DFT results

Compound  Space group  Theory  Remark  Energy of mixing from Lu8Te and Sc8Te in the P-62m structure [meV/atom]
lutetium scandium telluride LuSc7Te  P-6, No. 174  WC  doubtful: it includes the strain energy of another functional's geometry  7.865